When W4Mo5 [I4/mmm] is calculated with r2SCAN meta-GGA, the energy above the lowest-energy combination of other phases is 7 meV/atom and the N(EF) is 0.52 per eV per atom.
When orthorhombic BiNb2O6F [Imma, No. 74] is calculated with r2SCAN+rVV10 (remark: with spin-orbit coupling), the energy above the lowest-energy combination of other phases is 101 meV/atom.